BKS (force field) run on stishovite (silicon dioxide) finished: ΔE (vs. P213 phase) = -115.7 meV atom⁻¹
PBEsol run on RuSi (F-43m) finished: ΔE (vs. P213 phase) = 1070 meV atom⁻¹
RPBE run on cobalt monosilicide (Fm3̄m) (remark: doubtful: it includes the strain energy of another functional's geometry) finished: ΔE (vs. P213 phase) = 695.0 meV atom⁻¹